DFT results

[r2SCAN meta-GGA] orthorhombic NdPtGa in Pnma, (1 0 0) facet, outermost layer Nd, subsurface Ga: outer atoms move out from slab middle (Nd) = -0.23 Å
[r2SCAN meta-GGA] orthorhombic SrPdGa3 in Cmcm, (1 0 1) facet, outermost layer Ga, subsurface SrPdGa: tensile surface stress averaged over directions = 1.0 N/m